cubic Co in Fm$\bar{3}$m, freestanding 1-nm-diameter nanowire oriented along the [100] direction, periodic cell containing 26 atoms by r2SCAN on rescaled PBEsol geometries (remark: a lower magnetic state may have been missed) → highest atom-resolved magnetic moment 2.07 μ_B, algebraically smallest magnetic moment on any atom (largest moment defined as positive) 1.84 μ_B, net total of the atom-resolved magnetic moments (26-atom cell) 50.40 μ_B
VSi2 in P6222, free-standing 1.17 nm diameter [2-1-10] nanowire, 39 atoms per repeat, as V13Si26 by DFT (r2SCAN) (remark: partly reconstructed from the ideal cut; magnetic here, unlike the bulk, perhaps spuriously) → highest atom-resolved magnetic moment 1.87 μ_B, algebraically smallest magnetic moment on any atom (largest moment defined as positive) -0.62 μ_B, net total of the atom-resolved magnetic moments (39-atom cell) 1.52 μ_B
cubic OsSi in Pm$\bar{3}$m, self-supporting film (orientation (100), thickness 1.91 nm), 13 atomic planes, top and bottom surfaces terminated by silicon by PBEsol on rescaled r2SCAN geometries (remark: functionals differ widely on its moments) → highest atom-resolved magnetic moment 0.00 μ_B
tetragonal TaP in I4$_1$md, self-supporting film (orientation (112), thickness 3.04 nm), Ta-terminated upper face, dissimilar lower face, 28 atomic layers by DFT (r2SCAN) (remark: magnetic here, unlike the bulk, perhaps spuriously; functionals differ widely on its moments) → highest atom-resolved magnetic moment 0.44 μ_B, algebraically smallest magnetic moment on any atom (largest moment defined as positive) -0.01 μ_B, net total of the atom-resolved magnetic moments (56-atom cell) 0.86 μ_B
cubic Mo$_3$Si in Pm$\bar{3}$n, freestanding 0.78-nm-diameter nanowire oriented along the [100] direction, Mo$_{12}$Si$_4$ per period, 16 atoms in total by DFT (r2SCAN) (remark: magnetic here, unlike the bulk, perhaps spuriously) → highest atom-resolved magnetic moment 0.46 μ_B, algebraically smallest magnetic moment on any atom (largest moment defined as positive) -0.23 μ_B, net total of the atom-resolved magnetic moments (16-atom cell) 1.94 μ_B
tetragonal NbP in I4$_1$md, self-supporting film (orientation (112), thickness 1.09 nm), 10 atomic layers thick, inequivalent surfaces, Nb-terminated top covered by an ordered hydrogen overlayer at 3.4 atoms nm⁻² by PBEsol on rescaled r2SCAN geometries (remark: functionals differ widely on its moments) → highest atom-resolved magnetic moment 0.00 μ_B
cubic GaAs in F$\bar{4}$3m, cleavage along a (110) plane decorated with H interstitials, 4.4 H/nm² (1 per primitive 2D cell) in the cleavage plane, charge-neutral cell, interlayer spacing of 2.00 Å at the cut, both faces terminated by Ga and As by DFT (r2SCAN) (remark: the guests' form in the crystal is probably only metastable) → max. atomic magnetic moment (rigid opening displacement δ = 0.45 Å) 0.14 μ_B, max. atomic magnetic moment (rigid opening displacement δ = 0.65 Å) 0.10 μ_B, max. atomic magnetic moment (rigid opening displacement δ = 0.9 Å) 0.08 μ_B, max. atomic magnetic moment (rigid opening displacement δ = 1.4 Å) 0.17 μ_B, max. atomic magnetic moment (rigid opening displacement δ = 2.2 Å) 0.18 μ_B, max. atomic magnetic moment (rigid cleavage, fully separated) 0.18 μ_B
Ru in P63/mmc, cleavage through a sheet of Ga on Ru sites in the (0001) plane, 3.95 Ga per nm² or 1 per 4 primitive cells of the plane, neutral cell, cut between atomic planes 2.13 Å apart by DFT (r2SCAN) (remark: r2SCAN probably overstates the clean faces' magnetism) → max. atomic magnetic moment (rigid opening displacement δ = 0.45 Å) 0.48 μ_B, max. atomic magnetic moment (rigid opening displacement δ = 0.54 Å) 0.51 μ_B, max. atomic magnetic moment (rigid opening displacement δ = 0.65 Å) 0.54 μ_B, max. atomic magnetic moment (rigid opening displacement δ = 0.9 Å) 0.57 μ_B, max. atomic magnetic moment (rigid opening displacement δ = 1.4 Å) 0.63 μ_B, max. atomic magnetic moment (rigid opening displacement δ = 2.2 Å) 0.69 μ_B
orthorhombic TiSi in Pnma, freestanding 1.02-nm-diameter nanowire oriented along the [100] direction, Ti$_{18}$Si$_{18}$ per period, 36 atoms in total by RPBE on rescaled r2SCAN geometries (remark: functionals differ widely on its moments) → highest atom-resolved magnetic moment 0.13 μ_B, algebraically smallest magnetic moment on any atom (largest moment defined as positive) 0.00 μ_B, net total of the atom-resolved magnetic moments (36-atom cell) 0.52 μ_B
Nb in Im-3m, free-standing 0.46 nm diameter [100] nanowire, 3 atoms per repeat by DFT (r2SCAN) (remark: magnetic here, unlike the bulk, perhaps spuriously; functionals differ widely on its moments; another spin state competes) → highest atom-resolved magnetic moment 0.10 μ_B, algebraically smallest magnetic moment on any atom (largest moment defined as positive) -0.06 μ_B, net total of the atom-resolved magnetic moments (3-atom cell) 0.02 μ_B